| Formula | Space group | System | Functional | Remark | Ionization energy [eV] | lab value |
|---|---|---|---|---|---|---|
| Ta2S3 | P21/m | (110) surface, 8.6 Å film | PBEsol | - | 3.43 | - |
| MgMnBi2S4Cl2 | C2/m | (010) surface, 7.7 Å film | PBEsol | not the ground state | 5.04 | - |
| SnGe<sub>3</sub>S<sub>2</sub>Se<sub>2</sub> (11-20) surface | R3m | 9.8 Å slab | r2SCAN | - | 4.65 | - |
| SnGe4SSe4 | R3m | (11-20) surface, 5.9 Å film | HLE16 | - | 6.18 | - |
| In<sub>4</sub>GaAs<sub>2</sub>Sb<sub>3</sub> (100) surface | I-4m2 | 6.7 Å slab | HSE06 | - | 4.83 | - |
| AgCd<sub>2</sub>AlSe<sub>4</sub> (100) surface | I-42m | 12.0 Å slab | PBEsol | - | 5.93 | - |
| Ge<sub>2</sub>SeTe (11-20) surface | R3m | 6.1 Å slab | vdW-DF3-opt2 | - | 5.22 | - |
| BeZnS<sub>2</sub> (010) surface | Pmn2<sub>1</sub> | 21.7 Å slab | WC | - | 5.94 | - |
| BSe | P-3m1 | sheet, 3 layers | LDA | - | 5.05 | - |
| CdZnS<sub>2</sub> (110) surface | I-42d | 6.0 Å slab | r2SCAN | - | 6.19 | - |
| Mg2Zn3S5 | Imm2 | (100) surface, 3.9 Å film | HSE06 | - | 7.09 | - |
| Pb2CdSSe2 | I4mm | (100) surface, 8.4 Å film | PBEsol | - | 4.80 | - |
| CdGa<sub>2</sub>HfO<sub>6</sub> (10-10) surface | P-3m1 | 11.9 Å slab | HSEsol | - | 6.55 | - |
| AgTl<sub>2</sub>VCl<sub>6</sub> | - | (10-10) film, ~12 Å thick, indexed on the ordered crystal's axes, outermost Cl replaced by Br | HSE06 | - | 6.62 | - |
| B4CO4 | I-4 | (110) surface, 12.1 Å film | PBEsol | - | 6.93 | - |
| GeSi<sub>2</sub> (010) surface | P2<sub>1</sub>/m | slab thickness 7.8 Å, H-passivated | PBEsol | - | 4.62 | - |
| RaCd2P2 | P-3m1 | (11-20) surface, 8.8 Å film | N12-SX | - | 3.89 | - |
| CsBr<sub>3</sub> (cesium tribromide) | R-3m | (11-20) surface, 6.4 Å slab | HSE06 | - | 7.42 | - |
| half-Heusler TiIrAs (110) surface | F-43m | 10.4 Å slab | HISS+SOC | - | 4.50 | - |
| Ca<sub>2</sub>Cu<sub>2</sub>PAs (11-20) surface | P-6m2 | 6.1 Å slab | optB86b-vdW | - | 4.29 | - |
| YScIn2N4 | P4mm | (110) surface, 7.0 Å film | PBEsol | - | 3.93 | - |
| Pt<sub>4</sub>S<sub>3</sub>Se<sub>5</sub> | Pm | sheet, 2-layer | LDA | doubtful | 5.32 | - |
| SrTiN<sub>2</sub> | - | (100) film, ≈10 Å thick, Ti → Hf substitution at the outermost Ti sites | HSE06 | - | 3.41 | - |
| InGaSSe | - | Mg<sub>Ga</sub> in a sheet, sublattice concentration 1/9 | HSE03 | doubtful | 6.20 | - |
| MgPb<sub>2</sub>S<sub>2</sub>Se (11-20) surface | P-3m1 | 8.1 Å slab | r²SCAN+rVV10 | - | 5.10 | - |
| Cs2RhF4Cl2 | I4/mmm | (100) surface, 3.5 Å film | r²SCAN+D3(BJ)-ATM | - | 6.39 | - |
| Hf<sub>3</sub>ZrSe<sub>6</sub>Te<sub>2</sub> | Cm | sheet, 1 layer thick | HSE06+D3 | - | 5.44 | - |
| CdS (cadmium sulphide) | R3m | (11-20) surface, 8.2 Å slab | MS2 | - | 6.23 | CdS (P63mc): ionisation energy = 7.21 eV |
| AcZnAsO (101) surface | P4/nmm | 7.6 Å slab | PBEsol | - | 4.26 | - |
| Na5InO4 | Pmmn | (010) surface, 15.2 Å film | PBEsol | - | 3.68 | - |
| InGa5Te3Se3 | - | sheet | r2SCAN | doubtful | 5.47 | - |
| BiLi₂RbCl₆ | R3̄, rhombohedral | (112̄0) surface plane, slab thickness = 13.1 Å | BLYP+D3(BJ) | doubtful: the cells may differ in a second way, such as a distortion that only some of them made, so their differences needn't come from the stated change | 6.47 | - |